Fe2SbAsS2 (space group P21) was studied in PBE (remark: doubtful: it includes the strain energy of another functional's geometry), where its energy of mixing from FeSbS and FeAsS in the P21/c structure equals 24.29 meV/atom.